Simulation summary

formula & symmetry & functional & remark & formation energy from the elements [eV/atom] \\
\hline
Sr$_2$MnVO$_6$ & P4/mmm & DFT-PBE & - & -2.54 \\
FePdB & Ima2 & DFT (LDA) & doubtful: it includes the strain energy of another functional's geometry & -0.12 \\
InAuS$_3$ & C2/c & PET-MAD-S 1.6+D3(BJ) (machine-learned potential) & - & -0.40 \\
V$_3$Ag$_3$B & Fd-3m & DFT-PBE & - & 0.25 \\
ScAlB$_2$N$_4$ & P-6m2 & MACE-MPA-0 (machine-learned potential) & doubtful: it includes the strain energy of another functional's geometry & -0.16 \\
Ti2S & P-3m1 & SevenNet-0 (machine-learned potential) & - & -1.02 \\
calcium digermanide (CaGe$_2$) & I4/mmm & revTPSS & - & -0.42 \\
Cd$_6$S$_5$Se & P3m1 & DFT-PBEsol & - & -0.63 \\
NbSnReWS$_8$ & Pmm2 & DFT-PBE & doubtful: it includes the strain energy of another functional's geometry & -0.49 \\
Cd3ZnS3Se & R3m & DFT-r2SCAN & - & -0.81 \\
WReS3Se & P3m1 & DFT-PBE & doubtful: it includes the strain energy of another functional's geometry & -0.48 \\
La2MnO4 & P42/ncm & PBE+U & - & -3.24 \\